Calculated properties

We ran DFT (PBEsol) on orthorhombic Ca$_{3}$In$_{3}$Sn$_{2}$ (space group Cmcm, #63) and found that its density of electronic states g(E) within roughly 0.4 eV on either side of the Fermi level is 0.511 states/eV per atom, its Hill-averaged shear modulus G$_{H}$ is 18.06 GPa, its Young's modulus E in the Hill approximation is 47.36 GPa, its Voigt-Reuss-Hill Poisson ratio ν$_{VRH}$ is 0.311, its polycrystalline longitudinal elastic wave velocity v$_{l}$ is 3.536 km s⁻¹ and its polycrystalline transverse sound velocity is 1.851 km s⁻¹.
When the (110) facet of tetragonal HfZrAg (space group I4mm, #107) (9.0 Å film) is calculated with r2SCAN+SOC, the E$_{vac}$ − E$_{F}$ is 3.8 eV.
When monoclinic Na$_{7}$PbLi$_{8}$S$_{8}$ (space group C2/m, #12) (close pair) is calculated with PET-OMat-S (machine-learned potential), the pair binding energy (negative = bound) is 0.093 eV.
When the (110) facet of tetragonal BaGeP$_{2}$ (space group I$\bar{4}$2d, #122) (20.3 Å film) is calculated with HISS, the calculated minimum direct band gap is 1.998 eV.